Simulation summary

formula & space group & functional & remark & result \\
\hline
Be$_{2}$Si$_{2}$PBi$_{3}$ & C2 & HSE12s & - & calculated band gap 0.73 eV \\
Pb2Zn2Se3Te & R3m & HSE06 hybrid DFT & - & calculated band gap 1.15 eV \\
ordered Sc$_{0.75}$Al$_{0.25}$N & Cmmm & DFT (PBEsol) & doubtful: the gap is so narrow that the bands may be crossed or inverted & calculated direct band gap 0.144 eV \\
WCuAl$_{4}$ & P4/mmm & EAM (force field) & doubtful: it relaxed to a cell whose proportions differ from the given one's by over 8%; without LO-TO splitting & highest-frequency Γ mode without LO–TO splitting 278 cm⁻¹ \\